Calculated properties

Task: estimate the TASK result for an S-vacancy–2F complex near the interface of an amorphous HfO₂ overlayer on monolayer WS₂ (1.5 Å into the monolayer WS2 from interface 1) (remark: one site in one model; includes a wider rearrangement of the stack; the same calculation in HSE06 missed its lab check).
Answer: Fermi level at the 0/-1 charge-state crossover, relative to the monolayer WS₂ VBM 1.41 eV